Calculated properties

Within r2SCAN meta-GGA, NiCuSnSb [Pmma, No. 51] is found to have a density ρ of 8.38 g/cm^3, a signed distance to the hull of all other phases (positive above) of 25 meV/atom, a cohesive energy E_c of 3.70 eV per atom and a total density of states (TDOS) at E_F of 0.41 per eV per atom.

Within r2SCAN meta-GGA, Rh3Si7 [Im-3m, No. 229] is found to have a density ρ of 5.78 g/cm^3, a signed distance to the hull of all other phases (positive above) of 112 meV/atom, a cohesive energy E_c of 5.30 eV per atom and a total density of states (TDOS) at E_F of 0.02 per eV per atom.

NiRuGa2 [P4/mmm] was studied in r2SCAN meta-GGA, where its density ρ equals 9.73 g/cm^3, its signed distance to the hull of all other phases (positive above) equals 11 meV/atom, its cohesive energy E_c equals 4.54 eV per atom and its total density of states (TDOS) at E_F equals 0.34 per eV per atom.

K3VSe4 [I-42m, No. 121] was studied in r2SCAN meta-GGA, where its density ρ equals 2.53 g/cm^3, its signed distance to the hull of all other phases (positive above) equals 139 meV/atom and its cohesive energy E_c equals 3.29 eV per atom.

Within rev-vdW-DF2, aluminum monoselenide [R-3m, No. 166] is found to have a density ρ of 3.49 g/cm^3 and a signed distance to the hull of all other phases (positive above) of 6 meV/atom.

Within r²SCAN+rVV10, RhNbO4 [I41md, No. 109] is found to have a density ρ of 6.45 g/cm^3, a signed distance to the hull of all other phases (positive above) of 13 meV/atom and a cohesive energy E_c of 6.09 eV per atom.

Within r²SCAN+rVV10, MgZnTeS [P3m1] is found to have a density ρ of 4.07 g/cm^3, a signed distance to the hull of all other phases (positive above) of 77 meV/atom and a cohesive energy E_c of 3.31 eV per atom.

Zr2Co2In [P4/mbm] was studied in r²SCAN+rVV10, where its density ρ equals 8.00 g/cm^3, its signed distance to the hull of all other phases (positive above) equals 3 meV/atom, its cohesive energy E_c equals 5.27 eV per atom and its total density of states (TDOS) at E_F equals 0.73 per eV per atom.